| Formula | Case | Method | Remark | Result |
|---|---|---|---|---|
| slab model of the tetragonal HfO2 (101) surface (P42/nmc, free-standing, 6 cation layers) | indexed on a 3.6 × 3.6 × 5.2 Å cell, bare, doped with 1 Y for Hf and 1 interstitial H per 45 Å² cell, dopants in the middle layers | r²SCAN on r²SCAN+rVV10 geometries | not checked against measurements; the doped film is only metastable | solution energy (taking up bixbyite Y2O3 and H2O and giving off monoclinic HfO2) 0.352 eV per Y; absolute change in vacuum-level offset upon doping 0.16 eV |
| freestanding (10-10)-oriented α-Al2O3 (corundum structure, R-3c) film 8 cation layers thick | indexed on a 4.8 × 4.8 × 13.0 Å cell, 2×1 cell, bare, doped with 1 Y for Al per 123 Å² cell, dopants in the second cation layer | r²SCAN+rVV10 | not checked against measurements | solution energy (taking up bixbyite Y2O3 and giving off corundum) -1.147 eV per Y; change in E_vac(dopant side) − E_vac(far side) due to doping 0.09 eV |
| a free-standing (100) film of 6 cation layers cut from polar orthorhombic (Pca21) Hf0.5Zr0.5O2 | polar axis c, Hf and Zr in alternate planes, 1×2 cell, bare, doped with 2 Y for Hf and 1 O vacancy per 51 Å² cell, dopants in the outermost cation layer at the face with the lower vacuum level before doping | r²SCAN on r²SCAN+rVV10 geometries | not checked against measurements; the doped film is only metastable | dopant formation energy with bixbyite Y2O3 as source and monoclinic HfO2 as sink 0.190 eV per Y; vacuum-level offset relative to its undoped value (high-E_vac face minus low-E_vac face, labelled prior to doping) 1.22 eV |